Simulation summary

According to PBEsol ΔSCF on r²SCAN geometries, a Hf atom (bonded to 6 O at 2.03 to 2.29 Å; 2.2 Å from the defect's centre; 3.2 Å into the monoclinic HfO2(010) from the electrode's outer plane) at an O vacancy (4.3 Å into the monoclinic HfO2(010) from the electrode's outer plane) in a stack of Mo(110)/monoclinic HfO₂(010)/Mo(110) with an excess of 5.6 O atoms nm⁻² (remark: atoms' shifts narrowly missed their lab check; one small model of the interface; a lower structure may be missing; the oxide's binding energies are probably too high) has a Hf 4f binding energy relative to gas-phase HfF₄ (solid referenced to the Fermi level, gas to the vacuum level) of -8.87 eV. According to r²SCAN on r²SCAN+rVV10 geometries, the reaction Ti-O + H2 → Ti-H + H-O of one molecule with one Ti-O bond in a-SrTiO₃ (for one 1.79 Å Ti–O bond chosen for a low-energy transition state, attacked Ti bonded to 5 O, leaving O bonded to 1 Ti and 3 Sr at 108°, 119° and 131° to that bond) (remark: barely checked against measurements; a learned potential made the glass; other bonds change too; probably about 0.2 eV too low, to judge by coupled cluster on molecules; the search is unsure in glasses with a metal; reducing the cations instead may be far more favourable; includes the molecule's move from another atom, where it may react more easily; the attacked bond doesn't fully break) has a reaction barrier measured from the molecule's most stable state beside the bond of 0.42 eV. According to PBE0-D3(BJ)//ωB97X-D3(BJ), the protonolysis reaction YCl₃(g) + HI(g) → YCl₂I(g) + HCl(g) (remark: the same calculation in ωB97M-V missed its lab check on transition metals' reaction enthalpies) has a ΔH_rxn at 298 K of 5.4 kJ mol⁻¹. According to DD-PBE0 on HSE06 geometries, W on Zr's site in monoclinic ZrO2 (P21/c) (charge 0, spin 1, about C1 symmetry, nucleus: Zr with 7 O at 2.06 to 2.26 Å, 3.45 Å from the atom with the most spin) (remark: hardly checked against measurements for such a metal; the isotropic part is numerically unsure by about 3 MHz; the isotropic part lacks core polarization) has an isotropic ⁹¹Zr HFCC of -5.40 MHz. At the RPBE//rev-vdW-DF2 level, HCO(ads) on PF₃-precovered Ru(0001) with a PF₃ areal density of 2.9 × 10^14 cm⁻² (surface cell area 1.02 nm²) (remark: the same calculation in rev-vdW-DF2 missed its lab check on clean surfaces) shows an E_f [CH₄(g)/H₂O(g)/H₂(g) reference] of 1.97 eV. At the r²SCAN+rVV10 level, the reaction As-As + HF → As-F + H-As of one molecule with one As-As bond in a-As₂Se₃ (at one 2.52 Å bond picked as typical, with the attacked As bonded to 2 Se and 1 As, and the leaving As to 2 Se and 1 As at angles of 93° and 106° to the bond, before the molecule comes) (remark: a learned potential made the glass) shows a Bader charge on As at the site of attack of 0.33 e and a leaving As Bader charge of 0.30 e. According to r2SCAN, C on O's site in hexagonal La2O3 (P-3m1) (net spin 2 μB at charge 0 and 1 μB at charge -1) (remark: the host also self-traps holes; such values missed their lab check) has a photoluminescence linewidth at 0 K for recombination of a valence-band hole with the defect in charge state -1 of 0.40 eV. At the r²SCAN+rVV10 level, the band of the O-H stretch of weakly hydrogen-bonded OH bonded to Si (the higher in wavenumber of 2 such; 2 modes per cell) at the reacting site before the step O-H* + Hf(MeCp)2Me(OMe) → O-Hf(MeCp)2(OMe)* + CH4 on α-cristobalite SiO₂(101) with a single-silanol density of 4.9 nm⁻² (cell area 1.6 nm²) shows a mean length of the bonds involved in the stretch of 0.964 Å, a Cartesian interatomic force constant along the bond of 48.9 eV/Å² and a hydrogen-bonding distance r(H···O) of 2.55 Å. At the ωB97M-V/SMD//B3LYP-D4 level, the aqueous cleavage of the Al-O bond of Al(OH)2(H2O)-OAl(OH)2(H2O) (a cluster model of Al2O3) by H2O2 (keeping its O-O bond) (3 further explicit waters, etchant at 1 mol/L, a path on which the metal first binds the new group) (remark: this method missed its lab check; the change with temperature is unreliable; the metal has fewer neighbors than in many solids, so may react far more easily than its film; the metal may hold too few waters; ωB97M-V's barriers on metals are below measured ones; forms with a further bridge, which can be much lower, were left out) shows a Gibbs free energy barrier at 80 °C (largest rise from the reactants or any preceding minimum) of 52.6 kJ mol⁻¹ and a log10 of the reaction rate per bond in 1/s from the Eyring equation at 80 °C with 1 M etchant of 5.1. At the r²SCAN+rVV10//rev-vdW-DF2 level, breakdown of SiFCH₃ already adsorbed on Co/Si-terminated CoSi₂(110) into CH₃* and SiF* (remark: not checked against measurements) shows a ΔE of reaction with adsorbates at infinite separation of -0.27 eV. According to B3LYP-D4/C-PCM, the first transition state in the aqueous cleavage of the Si-O bond of Si(OH)3-OTi(OH)3 (a cluster model of a silicate of Ti) by HF2⁻ (3 further explicit waters, etchant at 1 mol/L, associative path; at this point: Si-F forms) has a Si–O(leaving group) distance of 1.649 Å, an imaginary frequency magnitude of 182 1/cm, an interatomic distance r(Si-F) for the developing bond of 2.166 Å and an angle between the forming bond and the leaving-group bond of 84 degrees. According to r²SCAN-D4//ωB97X-D3(BJ), the gas-phase ion-pair formation e⁻ + Sb(SiMe3)Cl2 → SbCl2⁻ + SiMe3⁺ + e⁻ (remark: not checked against measurements; a ground state's spin is unsure) has a minimum energy thermochemically required for the reaction at 0 K of 6.94 eV.